Relaxed structures from a DFT study of interstitial Cu at the perfect screw dislocation in InP (F-43m)

They can include metastable forms and reference structures, such as a clean host or a free molecule. Learned potentials proposed many of the starting structures, and made any amorphous part.

The defect in the dipole's cell (CuIn288P288, charge +3), relaxed in r2SCAN:
577
Lattice="22.1075 -20.4519 2.0873 21.4886 20.4519 -2.0897 0 0 16.707" pbc="T T T"
In 31.321 10.659 -1.032
P 14.396 9.727 -0.811
P 28.893 9.869 -0.797
In 14.388 7.166 -0.707
P 26.478 6.459 -0.594
P 21.648 9.809 -0.571
In 16.801 10.593 -0.642
In 24.051 10.69 -0.613
P 16.803 13.154 -0.619
In 26.462 14.118 -0.647
P 19.248 6.375 -0.539
In 21.646 7.256 -0.519
P 24.053 13.242 -0.545
In 19.21 14.026 -0.519
In 19.267 3.826 -0.372
P 19.188 16.581 -0.364
In 21.591 17.467 -0.337
In 17.096 0.403 -0.034
In 42.371 0.421 0.003
In 24.122 0.464 -0.004
P 21.494 20.012 -0.045
P 14.769 -0.536 0.052
In 6.03 0.498 0.104
P 26.742 -3.8 0.446
In 14.697 -3.074 0.417
P 5.919 3.035 0.416
In 37.473 3.793 0.43
In 29.153 -2.96 0.562
P 35.052 2.9 0.609
P 12.347 -4.045 0.739
In 8.328 3.841 0.683
In 12.286 -6.559 0.815
P 8.329 6.409 0.79
P 31.637 -7.231 0.881
In 32.565 7.245 0.895
P 10.752 9.764 1.028
P 32.552 9.795 1.017
In 10.746 7.195 1.14
P 9.838 -7.243 1.179
In 34.053 -6.434 1.243
P 30.123 6.5 1.246
P 34.029 -3.848 1.339
In 30.04 3.98 1.294
In 13.181 10.551 1.254
In 27.68 10.73 1.318
P 13.228 2.885 1.383
P 15.615 6.332 1.414
P 27.694 13.282 1.409
P 11.154 -0.616 1.524
In 18.018 7.204 1.53
In 25.255 7.307 1.5
P 18.019 9.761 1.459
P 25.273 9.856 1.466
In 20.423 10.636 1.517
In 15.598 13.981 1.468
P 4.949 -3.78 1.634
In 36.456 -3.053 1.638
In 7.347 -2.873 1.559
In 15.621 3.775 1.585
P 22.862 6.416 1.581
P 20.421 13.191 1.565
In 22.826 14.07 1.56
P 27.69 3.065 1.651
In 22.865 3.868 1.742
P 22.799 16.621 1.731
P 20.481 2.967 1.75
P 36.353 -0.5 2.046
In 13.46 0.379 2.009
P 18.188 -0.469 2.129
P 25.353 -0.414 2.112
In 20.567 0.426 2.09
In 38.775 0.393 2.098
In 2.388 0.458 2.071
In 27.685 0.546 2.058
P 7.247 -0.355 2.167
P 20.813 -17.485 2.391
In 23.218 -16.599 2.406
P 23.096 -3.835 2.413
In 18.274 -3.017 2.398
P 15.879 -3.894 2.532
In 25.489 -2.961 2.482
P 38.678 2.932 2.485
In 4.723 3.874 2.521
P 23.184 -14.044 2.562
In 18.354 -13.242 2.597
In 25.593 -13.181 2.647
In 20.742 -9.819 2.616
P 20.726 -7.262 2.567
In 23.129 -6.394 2.582
P 15.936 -14.109 2.696
P 18.332 -10.688 2.664
P 25.587 -10.617 2.68
P 27.999 -7.187 2.741
In 15.892 -6.446 2.667
In 11.038 -3.017 2.698
In 27.995 -9.756 2.826
P 30.445 -3.764 2.754
P 9.554 3.12 2.843
In 33.862 3.803 2.791
In 13.49 -9.849 2.876
P 13.487 -7.3 2.919
In 30.422 -6.369 2.925
P 33.787 6.352 2.932
In 9.49 0.585 3.092
In 31.332 10.684 3.143
P 35.305 -7.343 3.303
In 8.628 -6.322 3.312
P 31.379 3.118 3.31
P 11.985 6.335 3.277
In 11.987 3.764 3.399
In 28.88 7.337 3.355
P 14.396 9.73 3.379
P 28.904 9.878 3.379
P 8.665 -3.753 3.514
In 32.845 -3.122 3.492
In 14.397 7.171 3.477
In 16.803 10.591 3.538
In 26.455 14.109 3.529
P 19.233 6.362 3.639
P 26.484 6.465 3.583
P 21.639 9.803 3.607
In 24.042 10.685 3.565
P 16.807 13.15 3.564
P 24.047 13.236 3.631
P 37.703 -3.91 3.692
P 16.843 2.919 3.726
In 26.46 3.925 3.737
In 21.631 7.249 3.66
In 19.213 14.026 3.662
In 40.104 -3.024 3.829
In 3.712 -2.946 3.768
P 24.091 3.01 3.847
In 19.241 3.807 3.806
P 19.192 16.581 3.821
In 21.592 17.472 3.848
In 31.106 0.759 4.012
P 40.039 -0.474 4.119
P 3.545 -0.414 4.146
P 21.504 20.017 4.148
P 21.8 -0.443 4.184
P 28.919 -0.408 4.196
In 16.883 0.384 4.151
In 35.352 0.421 4.237
In 42.429 0.424 4.16
In 5.916 0.455 4.238
In 24.16 0.47 4.17
P 14.451 -0.489 4.258
P 24.428 -17.45 4.476
In 19.603 -16.637 4.505
P 19.491 -3.874 4.495
In 21.882 -2.992 4.481
P 26.727 -3.799 4.618
In 14.631 -3.032 4.593
P 5.946 3.016 4.593
In 37.491 3.805 4.625
P 19.562 -14.083 4.671
P 26.802 -14.023 4.742
In 21.972 -13.209 4.657
P 21.955 -10.651 4.708
P 17.113 -7.3 4.74
P 24.351 -7.224 4.69
In 19.516 -6.428 4.652
P 33.051 -0.663 4.743
In 14.731 -13.267 4.821
In 17.125 -9.852 4.767
In 24.365 -9.788 4.755
In 26.759 -6.372 4.798
In 29.137 -2.981 4.752
P 35.073 2.913 4.809
In 29.211 -13.182 4.932
P 14.715 -10.721 4.92
P 29.208 -10.622 4.93
P 12.192 -3.776 4.889
In 8.328 3.957 4.904
In 12.231 -6.364 4.985
P 8.315 6.489 4.98
P 31.639 -7.265 5.052
In 32.57 7.243 5.066
In 31.632 -9.836 5.163
P 10.754 9.774 5.207
P 32.549 9.793 5.187
In 10.754 7.209 5.313
P 9.833 -7.209 5.359
In 34.093 -6.603 5.39
P 30.129 6.483 5.408
P 34.167 -4.065 5.458
In 30.06 3.964 5.467
In 13.184 10.546 5.455
In 27.672 10.716 5.493
P 13.209 2.823 5.597
P 15.605 6.31 5.6
P 18.015 9.754 5.64
P 25.265 9.85 5.642
P 27.676 13.263 5.59
In 7.367 -2.919 5.712
In 18.008 7.194 5.71
In 25.25 7.304 5.674
In 20.42 10.635 5.696
P 20.424 13.192 5.746
In 15.601 13.968 5.654
In 22.83 14.075 5.739
P 4.953 -3.794 5.809
In 36.531 -3.094 5.802
P 27.703 3.045 5.824
In 15.605 3.746 5.778
P 22.858 6.414 5.754
P 20.478 2.967 5.92
In 22.861 3.866 5.913
P 22.81 16.629 5.91
In 9.463 0.549 6.042
P 18.19 -0.48 6.22
P 36.592 -0.545 6.195
In 20.563 0.422 6.219
In 27.688 0.519 6.248
P 7.122 -0.415 6.295
P 25.354 -0.421 6.299
In 38.939 0.403 6.262
In 2.404 0.459 6.285
In 13.348 0.343 6.443
P 20.816 -17.486 6.567
In 23.219 -16.603 6.579
P 23.098 -3.835 6.6
In 18.261 -3.023 6.556
P 23.185 -14.049 6.738
P 15.869 -3.908 6.664
In 25.494 -2.97 6.67
P 38.701 2.926 6.666
In 4.723 3.873 6.672
In 18.356 -13.236 6.778
In 25.593 -13.184 6.826
P 18.332 -10.683 6.85
In 20.743 -9.817 6.798
P 20.726 -7.26 6.751
In 15.889 -6.459 6.826
In 23.13 -6.395 6.764
P 15.94 -14.101 6.89
P 25.578 -10.625 6.855
P 27.98 -7.223 6.912
P 30.409 -3.846 6.903
In 13.487 -9.851 7.012
In 27.991 -9.789 6.999
P 13.476 -7.301 7.014
P 33.052 -0.706 6.978
P 9.542 2.983 6.973
In 33.834 3.813 6.972
In 30.401 -6.427 7.096
In 11.042 -3.127 7.13
P 33.777 6.36 7.114
In 31.319 10.656 7.321
In 32.85 -3.25 7.441
P 35.306 -7.353 7.52
In 8.604 -6.345 7.503
P 31.356 3.101 7.515
P 11.968 6.335 7.452
In 28.876 7.312 7.529
P 28.894 9.853 7.549
P 11.148 -0.614 7.616
In 11.937 3.768 7.551
P 14.395 9.718 7.569
P 8.613 -3.792 7.727
In 14.388 7.16 7.659
In 16.802 10.585 7.721
In 24.047 10.692 7.743
In 26.459 14.121 7.709
In 31.078 0.637 7.778
P 19.244 6.377 7.817
P 26.477 6.451 7.753
In 21.641 7.258 7.837
P 21.644 9.811 7.786
P 16.805 13.144 7.753
P 24.05 13.244 7.812
In 19.21 14.021 7.843
P 37.707 -3.927 7.897
In 3.724 -2.93 7.942
P 16.877 2.93 7.909
In 26.454 3.912 7.903
In 40.105 -3.033 8.017
P 24.081 3.003 8.017
In 19.263 3.827 7.982
P 19.191 16.575 8.008
In 21.591 17.466 8.027
In 35.265 0.361 8.195
P 40.064 -0.487 8.332
P 3.632 -0.394 8.338
In 17.091 0.404 8.32
In 24.121 0.463 8.343
P 21.506 20.01 8.33
P 14.765 -0.536 8.406
P 21.748 -0.44 8.356
P 28.936 -0.439 8.397
In 42.436 0.424 8.356
In 6.033 0.499 8.46
P 24.427 -17.446 8.654
In 19.617 -16.629 8.688
P 19.469 -3.867 8.668
In 21.863 -2.988 8.655
P 19.567 -14.08 8.848
In 21.977 -13.209 8.833
In 19.502 -6.423 8.829
P 26.741 -3.811 8.794
In 14.695 -3.074 8.771
P 5.921 3.037 8.771
In 37.447 3.758 8.792
P 26.806 -14.023 8.92
P 21.957 -10.653 8.885
In 17.11 -9.845 8.947
In 24.366 -9.791 8.934
P 17.095 -7.289 8.92
P 24.353 -7.23 8.868
In 29.16 -3.008 8.922
In 14.718 -13.243 9.004
In 26.761 -6.381 8.972
P 35.017 2.836 8.962
In 8.33 3.843 9.038
In 29.208 -13.164 9.143
P 14.689 -10.688 9.097
P 29.209 -10.608 9.12
P 12.345 -4.046 9.093
P 8.331 6.411 9.146
P 31.635 -7.254 9.233
In 12.285 -6.561 9.169
In 31.638 -9.827 9.346
In 32.556 7.243 9.253
P 10.75 9.769 9.387
P 32.548 9.793 9.37
P 9.836 -7.246 9.531
In 10.747 7.2 9.496
In 34.065 -6.491 9.556
P 34.074 -3.925 9.591
P 30.12 6.473 9.583
In 13.171 10.578 9.621
P 13.228 2.887 9.739
In 30.047 3.947 9.653
In 27.681 10.723 9.664
P 15.614 6.334 9.781
In 25.256 7.303 9.849
P 18.018 9.761 9.824
P 25.274 9.852 9.816
P 27.695 13.276 9.759
In 15.584 13.991 9.826
In 7.345 -2.872 9.915
P 11.151 -0.615 9.878
In 15.62 3.777 9.945
P 22.862 6.414 9.931
In 18.018 7.204 9.89
In 20.422 10.636 9.876
P 20.419 13.19 9.929
In 22.823 14.07 9.919
P 4.946 -3.777 9.993
In 36.48 -3.064 9.963
P 27.686 3.045 9.994
P 20.48 2.965 10.101
In 22.864 3.865 10.091
P 22.795 16.62 10.095
P 36.423 -0.51 10.299
In 13.458 0.38 10.364
In 20.563 0.424 10.438
In 38.825 0.383 10.406
In 2.397 0.458 10.435
In 27.676 0.525 10.408
P 18.185 -0.472 10.479
P 7.244 -0.354 10.525
P 25.344 -0.427 10.45
P 20.825 -17.484 10.748
In 23.226 -16.596 10.762
P 23.095 -3.841 10.765
In 18.273 -3.019 10.752
In 25.491 -2.973 10.836
P 38.678 2.917 10.836
P 23.184 -14.044 10.917
P 20.721 -7.268 10.92
In 23.125 -6.4 10.936
P 15.878 -3.896 10.886
In 4.727 3.876 10.877
In 18.341 -13.256 10.953
In 25.593 -13.185 11.002
P 18.325 -10.699 11.019
P 25.581 -10.624 11.034
In 20.735 -9.826 10.971
In 15.89 -6.449 11.021
P 15.923 -14.136 11.053
P 27.984 -7.205 11.093
P 30.413 -3.818 11.091
In 11.037 -3.017 11.052
In 13.487 -9.852 11.231
In 27.989 -9.769 11.18
P 9.555 3.123 11.198
In 33.803 3.787 11.151
P 13.485 -7.303 11.272
In 30.406 -6.4 11.277
P 33.776 6.343 11.283
In 9.489 0.588 11.447
P 33.046 -0.553 11.519
In 31.33 10.684 11.496
In 32.826 -3.103 11.64
P 11.985 6.342 11.634
P 35.283 -7.311 11.674
In 8.627 -6.323 11.664
P 31.322 3.163 11.72
In 28.882 7.33 11.699
P 14.387 9.754 11.743
P 28.904 9.873 11.724
In 11.988 3.77 11.754
In 14.392 7.19 11.837
P 8.665 -3.755 11.867
P 26.485 6.459 11.929
In 16.798 10.604 11.896
In 24.046 10.681 11.917
P 16.792 13.165 11.926
In 26.459 14.105 11.88
P 19.238 6.358 11.994
In 21.636 7.246 12.014
P 21.644 9.799 11.961
P 24.051 13.232 11.984
In 19.202 14.032 12.02
P 37.671 -3.9 12.059
In 3.708 -2.946 12.128
In 31.032 0.727 12.15
P 16.847 2.916 12.081
In 26.458 3.919 12.081
In 40.079 -3.025 12.188
P 24.089 3.005 12.194
In 19.245 3.804 12.161
P 19.17 16.588 12.183
In 21.574 17.472 12.206
In 35.291 0.422 12.44
P 40.014 -0.476 12.478
P 3.543 -0.414 12.514
P 21.792 -0.449 12.53
In 16.885 0.382 12.505
In 42.407 0.419 12.523
In 24.151 0.464 12.511
P 21.477 20.017 12.516
P 14.452 -0.489 12.611
P 28.866 -0.414 12.555
In 5.915 0.457 12.599
P 24.433 -17.449 12.832
P 19.49 -3.878 12.847
In 21.882 -2.996 12.833
In 19.598 -16.64 12.857
In 14.631 -3.032 12.947
P 5.948 3.018 12.95
P 19.559 -14.087 13.024
In 21.969 -13.211 13.011
P 24.348 -7.228 13.045
In 19.514 -6.432 13.006
P 26.73 -3.805 12.972
In 37.468 3.792 12.972
P 26.806 -14.02 13.097
P 21.952 -10.654 13.062
In 17.12 -9.857 13.121
In 24.362 -9.79 13.109
P 17.111 -7.304 13.093
In 29.14 -2.972 13.09
P 35.05 2.898 13.144
In 14.719 -13.277 13.174
In 26.756 -6.374 13.151
P 12.193 -3.776 13.242
In 29.214 -13.175 13.287
P 14.711 -10.729 13.273
P 29.212 -10.614 13.285
In 12.231 -6.364 13.338
In 8.329 3.962 13.259
P 8.319 6.496 13.335
P 31.636 -7.245 13.409
In 32.56 7.245 13.42
In 31.635 -9.816 13.52
P 32.549 9.797 13.54
P 10.753 9.791 13.562
P 9.833 -7.21 13.712
In 34.065 -6.473 13.736
In 10.756 7.223 13.668
P 34.058 -3.915 13.778
Cu 32.933 -0.501 13.752
In 30.033 4.001 13.837
P 30.113 6.517 13.772
In 13.168 10.611 13.805
In 27.676 10.712 13.843
P 13.212 2.824 13.95
P 15.608 6.311 13.948
P 27.679 13.26 13.941
In 25.257 7.299 14.025
P 18.018 9.756 13.99
P 25.27 9.846 13.994
In 20.423 10.635 14.047
In 15.578 14.004 14.007
In 36.458 -3.048 14.145
In 7.369 -2.92 14.065
In 15.607 3.746 14.13
P 22.864 6.409 14.107
In 18.011 7.196 14.062
P 20.425 13.192 14.095
In 22.831 14.074 14.089
P 4.956 -3.797 14.162
P 27.685 3.06 14.179
P 20.483 2.963 14.273
In 22.866 3.861 14.265
P 22.81 16.627 14.257
In 9.465 0.551 14.396
P 36.441 -0.497 14.521
P 18.193 -0.482 14.573
P 25.324 -0.42 14.646
In 20.568 0.42 14.573
In 38.832 0.385 14.593
In 2.383 0.458 14.646
In 27.648 0.535 14.584
P 7.126 -0.416 14.651
In 13.351 0.343 14.797
P 20.813 -17.488 14.919
In 23.215 -16.604 14.932
In 18.262 -3.025 14.908
P 15.87 -3.908 15.016
P 23.099 -3.837 14.954
In 25.494 -2.965 15.019
P 38.689 2.922 15.01
In 4.72 3.874 15.026
P 23.186 -14.05 15.09
In 18.349 -13.241 15.131
P 20.725 -7.262 15.105
In 23.129 -6.396 15.118
P 15.933 -14.11 15.239
In 25.593 -13.181 15.179
P 18.33 -10.687 15.203
P 25.581 -10.622 15.209
In 20.74 -9.819 15.152
In 15.89 -6.459 15.178
P 27.983 -7.213 15.267
P 30.404 -3.813 15.263
P 9.544 2.984 15.326
In 33.82 3.808 15.32
In 13.486 -9.85 15.364
In 27.994 -9.78 15.352
P 13.477 -7.3 15.367
In 30.399 -6.394 15.449
In 11.043 -3.127 15.483
P 33.778 6.362 15.461
P 11.97 6.337 15.802
P 35.268 -7.272 15.874
In 8.606 -6.346 15.856
In 32.816 -3.145 15.863
P 31.333 3.17 15.878
In 11.939 3.77 15.903
In 28.873 7.332 15.894
P 11.151 -0.614 15.969
P 33.023 -0.608 15.954
P 8.616 -3.792 16.079
P 37.655 -3.886 16.244
In 3.724 -2.933 16.292
In 31.018 0.735 16.268
P 16.881 2.928 16.26
In 26.449 3.92 16.262
In 40.065 -3.019 16.372
P 24.08 3.005 16.377
P 39.974 -0.472 16.688
P 3.63 -0.397 16.687
P 21.749 -0.438 16.716
P 28.869 -0.408 16.723
In 35.254 0.413 16.656
P 24.423 -17.447 17.008
In 19.605 -16.634 17.034
P 19.47 -3.866 17.022
In 21.865 -2.986 17.008
P 19.565 -14.083 17.199
In 21.975 -13.21 17.185
P 21.96 -10.653 17.238
P 24.357 -7.225 17.222
In 19.503 -6.421 17.183
P 26.807 -14.02 17.273
In 17.111 -9.843 17.3
In 24.368 -9.787 17.287
P 17.096 -7.287 17.273
In 26.765 -6.37 17.327
In 14.717 -13.24 17.352
P 14.69 -10.685 17.449
In 29.209 -13.157 17.497
P 29.212 -10.599 17.474
In 31.639 -9.808 17.702
